Simulation summary

Within r²SCAN molecular dynamics, the recoil ejection of AlH from the surface of initially bare Al(111), then modified (added H: 1.2 per nm²) (kick along the outward normal to the group AlH as a whole, which has 9 Al-Al and 2 H-Al bonds to the surface and whose Al lies 0.86 Å below the highest atom, 0.83 nm² cell at 0 K, one trajectory after a recoil of 4.734 eV, the departing fragment being the kicked atoms with any ligands that hung on them, less any that have broken away) is found to have a kinetic energy associated with the fragment's normal velocity at 9.24 fs of 4.35 eV, a kinetic energy associated with the fragment's normal velocity at 19.11 fs of 3.77 eV, a kinetic energy associated with the fragment's normal velocity at 29.6 fs of 3.21 eV, a kinetic energy associated with the fragment's normal velocity at 40.8 fs of 2.74 eV, a kinetic energy associated with the fragment's normal velocity at 52.83 fs of 2.41 eV and a kinetic energy associated with the fragment's normal velocity at 65.39 fs of 1.75 eV.
Within r²SCAN molecular dynamics, the recoil ejection of Hf from the surface of rearranged form of bare monoclinic HfO2(001), then modified (O replaced by S: 8.5 per nm²) (kick along the outward normal to the Hf atom, which has 2 Hf-O and 4 Hf-S bonds to the surface and lies 1.38 Å below the highest atom, 1.06 nm² cell at 0 K, one trajectory after a recoil of 14.1 eV, the departing fragment being the kicked atoms with any ligands that hung on them, less any that have broken away) (remark: may be off, as the trajectory didn't conserve energy well) is found to have a kinetic energy associated with the fragment's normal velocity at 14.71 fs of 12.05 eV, a kinetic energy associated with the fragment's normal velocity at 27.79 fs of 9.56 eV, a kinetic energy associated with the fragment's normal velocity at 45.26 fs of 8.03 eV, a kinetic energy associated with the fragment's normal velocity at 63.25 fs of 6.99 eV, a kinetic energy associated with the fragment's normal velocity at 81.25 fs of 5.84 eV and a kinetic energy associated with the fragment's normal velocity at 102.25 fs of 5.01 eV.